Calculated properties

crystal & system & theory & d(C_ads–Ru_surf), shortest [Å] & d_C–H of the adsorbed species [Å] \\
\hline
CH3* on I-precovered Ru(0001), 5.9 I nm⁻² & 1.02 nm² surface supercell & rev-vdW-DF2 & 2.15 & 1.10 \\